At the r2SCAN+rVV10 level, an isolated Ru adatom on W(110) whose top layer contains Pd at a fraction of 1/4 (remark: not checked against measurements; a lower route may have been missed; a lower site may have been missed; the added element's arrangement is assumed) shows a ΔE_hop, easy direction of 1.488 eV and an activation energy for adatom exchange with a surface atom of 1.525 eV. At the RPBE level, a single tungsten adatom on molybdenum (110) subjected to 1.5% in-plane biaxial compression (remark: not checked against measurements) shows a ΔE_hop, easy direction of 0.671 eV.